Simulation summary

amorphous Al2O3 with 7.2 OH per nm², N atom (bonded to 2 C and Si, and to Al of the surface) of intact adsorbed SiH3(NEt2), coverage 0.90 per nm²
functional: PBEsol ΔSCF on r2SCAN+rVV10 geometries
remark: not checked against measurements; one small patch, and a learned potential made the glass; the surface is metastable, as it has a lower form
core-level N 1s binding-energy shift (relative to N bonded to 2 C and Si in gaseous SiH3(NEt2)): 0.76 eV

α-cristobalite SiO$_2$(101) surface with 4.9 single silanol groups per nm², N atom (in a molecule with no bond to the surface; bonded to 2 C and Si; one of 2 alike) of intact adsorbed SiH(NMe2)3, adsorbed at a surface density of 0.61 × 10¹⁴ per cm²
functional: HSE06 ΔSCF on r2SCAN+rVV10 geometries
remark: not checked against measurements
ΔBE(N 1s) vs. N bonded to 2 C and Si in SiH(NMe2)3(g): 0.00 eV